Calculated properties

Q: What does r2SCAN with HSE06 band edges give for a nickel substitutional on lithium in wurtz-stannite Li2CdSiS4 (growth conditions most conducive to defect formation) (remark: further charges may be stable)?
A: The formation energy with Fermi level at valence band top (charge +2) is -1.27 eV, the formation energy with Fermi level at valence band top (charge +1) is -1.23 eV, the formation energy with Fermi level at valence band top (charge 0) is 0.65 eV and the formation energy with Fermi level at valence band top (charge -1) is 4.10 eV.